When Sr7ZrN6 (space group Pbcn, orthorhombic) is calculated with r²SCAN, the mean Bader charge on strontium atoms is 1.38 e, the mean Bader charge on zirconium atoms is 2.07 e and the mean Bader charge on nitrogen atoms is -1.96 e.
We ran r²SCAN+rVV10 on Cs3Bi3PaSe8 (space group R-3m, rhombohedral) and found that its mean Bader charge on cesium atoms is 0.79 e, its mean Bader charge on bismuth atoms is 1.20 e, its mean Bader charge on protactinium atoms is 2.09 e and its mean Bader charge on selenium atoms is -1.01 e.
When Sr5LaMg6 (space group Immm, orthorhombic) is calculated with r²SCAN, the mean Bader charge on strontium atoms is 1.14 e, the mean Bader charge on lanthanum atoms is 0.60 e and the mean Bader charge on magnesium atoms is -1.05 e.
We ran r²SCAN on yttrium fluoroselenide (space group P63/mmc, hexagonal) and found that its mean Bader charge on yttrium atoms is 2.15 e, its mean Bader charge on selenium atoms is -1.32 e and its mean Bader charge on fluorine atoms is -0.82 e.
When NbGe2 (space group P6222) is calculated with r²SCAN, the mean Bader charge on niobium atoms is 0.97 e and the mean Bader charge on germanium atoms is -0.48 e.
We ran r²SCAN on CaAg3 (space group Pmmn, orthorhombic) and found that its mean Bader charge on calcium atoms is 1.39 e and its mean Bader charge on silver atoms is -0.46 e.
We ran r²SCAN on Ca2Hf7O16 (space group R-3, rhombohedral) and found that its mean Bader charge on calcium atoms is 1.63 e, its mean Bader charge on hafnium atoms is 2.72 e and its mean Bader charge on oxygen atoms is -1.39 e.
We ran r²SCAN on Sr2CuAuAl4 (space group Amm2, orthorhombic) and found that its mean Bader charge on strontium atoms is 1.33 e, its mean Bader charge on copper atoms is -2.27 e, its mean Bader charge on gold atoms is -3.27 e and its mean Bader charge on aluminum atoms is 0.72 e.
We ran r²SCAN on Mn6Fe2Co (space group P21/m, monoclinic) and found that its mean Bader charge on manganese atoms is 0.16 e, its mean Bader charge on iron atoms is -0.19 e and its mean Bader charge on cobalt atoms is -0.57 e.
We ran r²SCAN+U on Ba2LaFeO6 (space group Fm-3m, cubic) and found that its mean Bader charge on barium atoms is 1.58 e, its mean Bader charge on lanthanum atoms is 2.05 e, its mean Bader charge on iron atoms is 2.02 e and its mean Bader charge on oxygen atoms is -1.21 e.
We ran r²SCAN on HfTiPd (space group P4/mmm, tetragonal) and found that its mean Bader charge on hafnium atoms is 0.49 e, its mean Bader charge on titanium atoms is 0.97 e and its mean Bader charge on palladium atoms is -1.46 e.
When Ba2Au2BiAs (space group P-6m2, hexagonal) is calculated with r²SCAN+rVV10, the mean Bader charge on barium atoms is 1.36 e, the mean Bader charge on gold atoms is -0.73 e, the mean Bader charge on bismuth atoms is -0.46 e and the mean Bader charge on arsenic atoms is -0.81 e.
We ran r²SCAN on BaV2O6 (space group C2/m) and found that its mean Bader charge on barium atoms is 1.69 e, its mean Bader charge on vanadium atoms is 2.30 e and its mean Bader charge on oxygen atoms is -1.05 e.
When UPuN2 (space group R-3m, rhombohedral) is calculated with r²SCAN, the mean Bader charge on uranium atoms is 1.96 e, the mean Bader charge on plutonium atoms is 1.48 e and the mean Bader charge on nitrogen atoms is -1.72 e.
When CrRuIr4 (space group C2/m, monoclinic) is calculated with r²SCAN, the mean Bader charge on chromium atoms is 1.08 e, the mean Bader charge on ruthenium atoms is 0.20 e and the mean Bader charge on iridium atoms is -0.32 e.
We ran r²SCAN+rVV10 on C8H28Cl8N4O2Sn (space group P-1) and found that its mean Bader charge on nitrogen atoms is -1.11 e, its mean Bader charge on hydrogen atoms is 0.28 e, its mean Bader charge on tin atoms is 2.14 e, its mean Bader charge on carbon atoms is 0.27 e, its mean Bader charge on oxygen atoms is -1.24 e and its mean Bader charge on chlorine atoms is -0.66 e.